Relaxed structures from a DFT study of N on O's site next to N on O's site in SnO2 (P42/mnm)

They can include metastable forms, forms that only their symmetry keeps from distorting, and reference structures, such as a clean host or a free molecule. Many lattices were held, and may come from another functional. Learned potentials proposed many of the starting structures, and made any amorphous part.

A supercell with the defect (2 N, 78 O and 40 Sn atoms, charge +2, net moment 2 μB), relaxed in HSE06:
120
Lattice="9.5191 -4.7596 -6.4013 -4.7596 -9.5191 6.4013 -9.5191 4.7596 -6.4013" pbc="T T T"
O 0.922 -0.981 -11.198
O 1.49 -3.292 -9.576
O -1.469 -1.458 -9.615
Sn 0.026 -0.024 -9.604
O -3.313 1.482 -9.61
O -3.936 -5.622 -8.003
O -0.96 -3.862 -8.024
O 3.851 -3.838 -7.996
Sn -2.394 -2.371 -8.008
Sn 2.42 -2.361 -7.992
O -3.839 -0.916 -8.007
O 0.938 -0.927 -8.004
O -5.671 0.918 -8.007
N -2.92 -8.418 -6.445
O 3.262 -6.217 -6.398
O -1.513 -6.13 -6.42
Sn 4.754 -4.772 -6.4
Sn -4.821 -4.695 -6.38
Sn 0.014 -4.707 -6.406
O 6.267 -3.359 -6.41
O -3.316 -3.298 -6.399
O 1.469 -3.277 -6.405
O -6.215 -1.46 -6.396
O -1.454 -1.466 -6.41
Sn -4.76 -0.01 -6.399
Sn 0.002 -0.019 -6.41
O -8.058 1.453 -6.392
O -3.32 1.474 -6.411
O -5.586 -8.598 -4.839
O 3.778 -8.591 -4.841
Sn -7.081 -7.198 -4.827
Sn 7.104 -7.17 -4.794
Sn -2.314 -7.079 -4.75
Sn 2.333 -7.123 -4.803
O -3.869 -5.724 -4.832
O 0.879 -5.679 -4.808
O 5.671 -5.69 -4.801
O -5.726 -3.838 -4.769
O -0.914 -3.811 -4.8
O 3.853 -3.813 -4.805
Sn -7.163 -2.357 -4.799
Sn -2.38 -2.369 -4.801
Sn 2.394 -2.363 -4.802
O -8.585 -0.891 -4.811
O -3.838 -0.926 -4.801
O 0.946 -0.903 -4.793
O -5.673 0.898 -4.786
Sn -7.118 2.345 -4.784
O -0.864 -8.564 -4.721
Sn -9.397 -4.895 -3.344
O -10.887 -1.444 -3.298
O -1.439 -10.973 -3.2
Sn 0.024 -9.525 -3.157
Sn 4.669 -9.466 -3.234
O -3.282 -8.059 -3.217
O 1.464 -8.057 -3.189
O 6.184 -8.073 -3.195
O -6.262 -6.207 -3.202
O -1.457 -6.17 -3.172
O 3.284 -6.204 -3.216
Sn -4.77 -4.775 -3.2
Sn 4.754 -4.766 -3.209
Sn 0.01 -4.72 -3.198
O -8.156 -3.295 -3.18
O -3.312 -3.327 -3.221
O 1.497 -3.301 -3.213
O -6.25 -1.467 -3.193
O -1.473 -1.442 -3.193
Sn -4.755 -0.018 -3.192
Sn -9.466 0.054 -3.216
O -3.269 1.42 -3.187
Sn -11.912 -2.024 -1.74
Sn 2.4 -11.92 -1.597
O 0.94 -10.457 -1.587
O -5.672 -8.605 -1.616
O -0.923 -8.585 -1.597
O 3.799 -8.572 -1.6
Sn -7.135 -7.162 -1.602
Sn -2.389 -7.139 -1.603
Sn 2.366 -7.103 -1.601
O -3.86 -5.7 -1.606
O 0.917 -5.655 -1.602
O -8.699 -5.59 -1.592
O -5.716 -3.853 -1.607
O -0.924 -3.821 -1.602
Sn -7.155 -2.382 -1.595
Sn -2.413 -2.407 -1.617
Sn 2.393 -2.416 -1.589
O -3.869 -0.959 -1.598
O 0.9 -1.006 -1.625
O -8.633 -0.93 -1.6
N -11.43 -3.867 -0.807
O -1.441 -10.961 0.009
O 3.325 -10.986 -0.008
Sn 0.007 -9.502 -0.032
O -3.305 -8.076 -0.017
O 1.447 -8.043 0.006
O -10.928 -6.288 0.029
O -6.257 -6.212 -0.012
O -1.463 -6.223 -0.004
Sn -4.778 -4.77 -0.009
Sn -0.015 -4.749 -0.004
O -8.164 -3.286 -0.025
O -3.323 -3.326 -0.004
O -1.513 -1.495 -0.003
Sn -0.038 -0.15 -0.012
Sn -9.506 -4.821 0.119
O 0.981 -10.497 1.501
O -5.656 -8.599 1.597
O -0.908 -8.63 1.612
Sn -7.125 -7.174 1.608
Sn -2.398 -7.16 1.557
O -3.86 -5.677 1.61
O -0.919 -3.822 1.6
O -8.57 -5.708 1.655
O -1.45 -10.922 3.23
Sn -4.739 -9.516 3.204
O -3.266 -8 3.214
O -6.218 -6.229 3.201
O -5.593 -8.581 4.832

A supercell with the defect (2 N, 78 O and 40 Sn atoms, charge +2), relaxed in HSE06:
120
Lattice="9.5191 -4.7596 -6.4013 -4.7596 -9.5191 6.4013 -9.5191 4.7596 -6.4013" pbc="T T T"
O 0.97 -0.889 -11.263
O 1.469 -3.27 -9.59
O -1.458 -1.464 -9.642
O -3.276 1.417 -9.626
O -4.031 -5.569 -8.018
O -0.971 -3.866 -8.032
O 3.854 -3.832 -7.999
Sn -2.391 -2.363 -8.016
Sn 2.419 -2.362 -7.993
O -3.838 -0.923 -8.005
O 0.945 -0.921 -8.033
O -5.677 0.894 -8.006
O 3.259 -6.197 -6.402
O -1.572 -6.114 -6.445
Sn 4.748 -4.77 -6.401
Sn -4.84 -4.667 -6.372
Sn 0.004 -4.708 -6.417
O 6.258 -3.351 -6.406
O -3.317 -3.291 -6.403
O 1.463 -3.277 -6.406
O -6.218 -1.461 -6.384
O -1.441 -1.474 -6.421
Sn -4.759 -0.015 -6.394
Sn 0.018 -0.035 -6.423
O -8.092 1.473 -6.389
O -3.309 1.453 -6.401
O -5.596 -8.58 -4.875
O 3.768 -8.575 -4.859
O -3.843 -5.767 -4.875
O -0.846 -8.6 -4.763
Sn -7.133 -7.153 -4.816
Sn 7.069 -7.202 -4.79
Sn -2.21 -7.079 -4.769
Sn 2.327 -7.111 -4.807
O 0.854 -5.685 -4.817
O 5.655 -5.712 -4.809
O -5.718 -3.841 -4.754
O -0.916 -3.811 -4.807
O 3.848 -3.821 -4.801
Sn -7.167 -2.358 -4.786
Sn -2.369 -2.363 -4.808
Sn 2.402 -2.366 -4.794
O -8.593 -0.888 -4.812
O -3.825 -0.928 -4.796
O 0.946 -0.918 -4.794
O -5.674 0.888 -4.777
Sn -7.111 2.351 -4.79
O -3.248 -8.059 -3.276
O -10.925 -1.421 -3.318
O -1.445 -10.969 -3.2
Sn -4.732 -9.523 -3.232
Sn 4.612 -9.43 -3.249
O 6.166 -8.074 -3.185
O 1.449 -8.048 -3.189
O -6.198 -6.266 -3.22
O -1.429 -6.171 -3.171
O 3.272 -6.2 -3.216
Sn -9.51 -4.777 -3.218
Sn -4.754 -4.816 -3.218
Sn 4.757 -4.775 -3.21
Sn 0.014 -4.704 -3.198
O -8.132 -3.275 -3.174
O -3.308 -3.35 -3.248
O 1.474 -3.279 -3.195
O -6.243 -1.459 -3.189
O -1.459 -1.451 -3.171
Sn -9.47 0.047 -3.218
Sn -4.754 -0.022 -3.189
O -3.244 1.39 -3.164
Sn 0.007 -9.511 -3.144
Sn -12.049 -1.96 -1.827
Sn 2.388 -11.897 -1.587
O 0.924 -10.449 -1.571
O -5.656 -8.618 -1.628
O -0.925 -8.588 -1.575
O 3.767 -8.545 -1.598
Sn -7.123 -7.186 -1.619
Sn -2.384 -7.149 -1.623
Sn 2.345 -7.09 -1.593
O -8.559 -5.7 -1.632
O -3.848 -5.714 -1.619
O 0.916 -5.638 -1.598
O -5.695 -3.868 -1.628
O -0.935 -3.819 -1.605
Sn -7.139 -2.39 -1.592
Sn -2.454 -2.445 -1.632
Sn 2.406 -2.42 -1.571
O -3.873 -0.969 -1.595
O -8.636 -0.932 -1.598
O 0.962 -0.903 -1.564
N -10.619 -4.07 -1.268
N -11.641 -3.622 -0.752
O -1.446 -10.963 0.013
O 3.284 -10.948 0.004
Sn 0.009 -9.508 0.018
O -3.322 -8.071 -0.048
O 1.441 -8.037 0.019
O -10.888 -6.35 0.044
O -6.245 -6.243 0.001
O -1.475 -6.208 -0.029
Sn -4.793 -4.792 -0.022
Sn -0.027 -4.744 -0.002
O -3.342 -3.352 -0.011
O -8.087 -3.322 -0.009
O -1.562 -1.539 -0.011
Sn -0.146 -0.199 -0.011
Sn -9.345 -4.957 0.116
Sn -2.413 -7.145 1.517
O 0.924 -10.454 1.606
O -5.662 -8.644 1.589
O -0.94 -8.599 1.605
Sn -7.101 -7.221 1.618
O -3.874 -5.656 1.61
O -0.932 -3.822 1.6
O -8.532 -5.753 1.725
O -3.33 -7.982 3.123
O -1.465 -10.951 3.243
Sn -4.73 -9.517 3.203
O -6.215 -6.242 3.204
O -5.554 -8.543 4.859
